Calculated properties

Task: estimate the r2SCAN meta-GGA result for Zn5N3 [P63/mmc].
Answer: density 5.80 g/cc, decomposition energy ΔEd (compound minus competing phases) 136 meV per atom, cohesive energy 2.61 eV atom⁻¹ and total density of states (TDOS) at EF 0.29 per eV per atom

Task: estimate the r²SCAN+rVV10 result for ScNbSe4 [C2/m, #12].
Answer: density 5.44 g/cc, decomposition energy ΔEd (compound minus competing phases) 111 meV per atom, cohesive energy 4.86 eV atom⁻¹ and total density of states (TDOS) at EF 0.33 per eV per atom